First-principles data

r²SCAN predicts that a Mn interstitial (Mn_i) in Al7BN8 (#8) (an ordered alloy) has a nearest-neighbour distance d_NN of Mn (neighbour: N), charge +4 of 1.86 angstrom, a nearest-neighbour distance d_NN of Mn (neighbour: N), charge +3 of 1.94 angstrom, a nearest-neighbour distance d_NN of Mn (neighbour: N), charge +2 of 1.90 angstrom, a nearest-neighbour distance d_NN of Mn (neighbour: N), charge +1 of 1.91 angstrom and a nearest-neighbour distance d_NN of Mn (neighbour: B), charge -1 of 1.70 angstrom.